Computed values

When Ag2SiS2Se [Imm2] is calculated with PET-OMAD-S (machine-learned potential), the Voigt–Reuss–Hill shear modulus is 15.74 GPa, the Hill Young's modulus E_H is 43.47 GPa, the Poisson's ratio (Voigt–Reuss–Hill average) is 0.381, the longitudinal sound velocity v_l (polycrystalline) is 4.086 km s⁻¹, the v_t (polycrystal) is 1.790 km s⁻¹ and the Debye temperature Θ_D from the average sound velocity is 215.4 K. When rhombohedral Lu6MoO12 [R-3] is calculated with DFT (PBEsol), the Voigt–Reuss–Hill shear modulus is 68.75 GPa, the Hill Young's modulus E_H is 180.4 GPa, the C11 is 246.0 GPa, the C12 is 132.5 GPa and the C13 is 100.1 GPa. When Pt4ScLa3 [P4/mmm] (on the lattice of Ca3ScPt4) is calculated with DFT (PBEsol), the Voigt–Reuss–Hill shear modulus is 27.80 GPa, the Hill Young's modulus E_H is 78.92 GPa, the C11 is 176.0 GPa, the C12 is 143.9 GPa, the C13 is 159.5 GPa and the C33 is 228.7 GPa. When Zr3TaAl2C2 [P-3m1] is calculated with PET-MAD-S 1.6 (machine-learned potential), the Voigt–Reuss–Hill shear modulus is 98.76 GPa, the Hill Young's modulus E_H is 237.5 GPa, the C11 is 267.7 GPa, the C12 is 60.00 GPa, the C13 is 76.28 GPa and the C33 is 238.0 GPa. When TaNi2YO6 [R3] is calculated with CHGNet 0.3.0 (machine-learned potential), the Voigt–Reuss–Hill shear modulus is 46.52 GPa, the Hill Young's modulus E_H is 124.3 GPa, the C11 is 203.7 GPa, the C12 is 112.6 GPa, the C13 is 90.39 GPa and the C33 is 157.0 GPa. When PtIrZn6 [P4/mmm] is calculated with SevenNet-l3i5 (machine-learned potential), the Voigt–Reuss–Hill shear modulus is 26.40 GPa, the Hill Young's modulus E_H is 74.54 GPa, the C11 is 160.5 GPa, the C12 is 138.5 GPa, the C13 is 124.7 GPa and the C33 is 172.5 GPa. When Ru6TiScB [P42/mmc] is calculated with SevenNet-0 (machine-learned potential), the Voigt–Reuss–Hill shear modulus is 29.66 GPa, the Hill Young's modulus E_H is 85.21 GPa, the highest phonon frequency at q = 0 for the cell used in the calculation is 557.8 1/cm, the total energy with respect to the F-43m-ordered phase is -7.913 meV/atom, the Poisson's ratio (Voigt–Reuss–Hill average) is 0.437 and the longitudinal sound velocity v_l (polycrystalline) is 5.379 km s⁻¹. When VTaSi [P-62m] is calculated with PET-OMat-S (machine-learned potential), the Voigt–Reuss–Hill shear modulus is 99.12 GPa, the Hill Young's modulus E_H is 254.2 GPa, the C11 is 329.4 GPa, the C12 is 111.7 GPa, the C13 is 159.1 GPa and the C33 is 240.7 GPa. When C4H3OsO4P [Cc] is calculated with rVV10, the Voigt–Reuss–Hill shear modulus is 5.54 GPa, the Hill Young's modulus E_H is 14.43 GPa and the Poisson's ratio (Voigt–Reuss–Hill average) is 0.302. We ran DFT (PBEsol) on Ru2PtAl3 [Cmmm] and found that its Voigt–Reuss–Hill shear modulus is 122.7 GPa, its Hill Young's modulus E_H is 310.1 GPa, its Poisson's ratio (Voigt–Reuss–Hill average) is 0.263, its longitudinal sound velocity v_l (polycrystalline) is 6.218 km s⁻¹, its v_t (polycrystal) is 3.524 km s⁻¹ and its Debye temperature Θ_D from the average sound velocity is 491.3 K. We ran SevenNet-l3i5 (machine-learned potential) on SrCaLu4O8 [Amm2] and found that its Voigt–Reuss–Hill shear modulus is 61.33 GPa, its Hill Young's modulus E_H is 158.2 GPa, its Poisson's ratio (Voigt–Reuss–Hill average) is 0.290, its longitudinal sound velocity v_l (polycrystalline) is 5.033 km s⁻¹, its v_t (polycrystal) is 2.739 km s⁻¹ and its Debye temperature Θ_D from the average sound velocity is 378.7 K. We ran MACE-MPA-0 (machine-learned potential) on Sc2Ba3O7 [I4/mmm] and found that its Voigt–Reuss–Hill shear modulus is 39.52 GPa, its Hill Young's modulus E_H is 104.0 GPa, its C11 is 181.9 GPa, its C12 is 60.40 GPa, its C13 is 55.20 GPa and its C33 is 147.0 GPa. When Ta4Fe5Ge [P4/mmm] is calculated with MACE-MPA-0 (machine-learned potential), the Voigt–Reuss–Hill shear modulus is 67.17 GPa, the Hill Young's modulus E_H is 179.8 GPa, the C11 is 243.3 GPa, the C12 is 138.5 GPa, the C13 is 156.9 GPa and the C33 is 289.4 GPa. We ran PET-OMAD-S (machine-learned potential) on Ga3In3P2As4 [P3m1] and found that its Voigt–Reuss–Hill shear modulus is 31.15 GPa, its Hill Young's modulus E_H is 79.68 GPa, its C11 is 102.3 GPa, its C12 is 42.47 GPa, its C13 is 31.21 GPa and its C33 is 127.2 GPa. When BeCd4S5 [R3m] is calculated with PET-MAD-S 1.6 (machine-learned potential), the Voigt–Reuss–Hill shear modulus is 14.50 GPa, the Hill Young's modulus E_H is 40.36 GPa, the C11 is 75.21 GPa, the C12 is 53.76 GPa, the C13 is 46.67 GPa and the C33 is 125.5 GPa. We ran SevenNet-l3i5 (machine-learned potential) on Li2MoO4 [Fd-3m] and found that its Voigt–Reuss–Hill shear modulus is 31.12 GPa, its Hill Young's modulus E_H is 81.65 GPa, its C11 is 100.4 GPa, its C12 is 58.20 GPa, its C44 is 40.39 GPa and its Poisson's ratio (Voigt–Reuss–Hill average) is 0.312. We ran MACE-MPA-0 (machine-learned potential) on B5AlSb3As3 [P3m1] (remark: doubtful: the cell is unstable against strain in DFT) and found that its Voigt–Reuss–Hill shear modulus is 37.75 GPa, its Hill Young's modulus E_H is 101.8 GPa, its C11 is 166.1 GPa, its C12 is 70.90 GPa, its C13 is 88.44 GPa and its C33 is 179.2 GPa. We ran SevenNet-0 (machine-learned potential) on InCs2H4F [P4/mmm] and found that its Voigt–Reuss–Hill shear modulus is 10.12 GPa, its Hill Young's modulus E_H is 25.08 GPa, its C11 is 25.87 GPa, its C12 is 6.21 GPa, its C13 is 8.74 GPa and its C33 is 54.32 GPa. We ran PET-OMat-S (machine-learned potential) on NiMoNb2 [P4/mmm] and found that its Voigt–Reuss–Hill shear modulus is 54.33 GPa, its Hill Young's modulus E_H is 148.8 GPa, its C11 is 287.9 GPa, its C12 is 161.8 GPa, its C13 is 132.6 GPa and its C33 is 277.9 GPa. When GaAlPt2Ca [P4/nmm] (on the lattice of CaPt2AlSi) is calculated with PET-MAD-S 1.6 (machine-learned potential), the Voigt–Reuss–Hill shear modulus is 24.31 GPa, the Hill Young's modulus E_H is 68.14 GPa, the C11 is 147.2 GPa, the C12 is 75.93 GPa, the C13 is 123.7 GPa and the C33 is 171.8 GPa. When ordered Cd0.75Mg0.25S0.5Te0.5 [R3m] is calculated with DFT (PBEsol), the Voigt–Reuss–Hill shear modulus is 14.58 GPa, the Hill Young's modulus E_H is 39.67 GPa, the C11 is 70.47 GPa, the C12 is 36.00 GPa, the C13 is 33.23 GPa and the C33 is 79.18 GPa. When Cu6Pd2Pt [C2/m] is calculated with MACE-MPA-0 (machine-learned potential), the Voigt–Reuss–Hill shear modulus is 50.42 GPa, the Hill Young's modulus E_H is 136.0 GPa, the Poisson's ratio (Voigt–Reuss–Hill average) is 0.349, the longitudinal sound velocity v_l (polycrystalline) is 4.447 km s⁻¹, the v_t (polycrystal) is 2.142 km s⁻¹ and the Debye temperature Θ_D from the average sound velocity is 302.9 K. We ran PET-OMAD-S (machine-learned potential) on BiCa4S2Cl [I4/mmm] and found that its Voigt–Reuss–Hill shear modulus is 28.21 GPa, its Hill Young's modulus E_H is 70.53 GPa, its C11 is 107.0 GPa, its C12 is 20.13 GPa, its C13 is 18.52 GPa and its C33 is 95.55 GPa. When BiZn2Cs2P [P-6m2] is calculated with SevenNet-0 (machine-learned potential), the Voigt–Reuss–Hill shear modulus is 5.80 GPa, the Hill Young's modulus E_H is 15.93 GPa, the C11 is 42.33 GPa, the C12 is 36.28 GPa, the C13 is 7.34 GPa and the C33 is 24.06 GPa.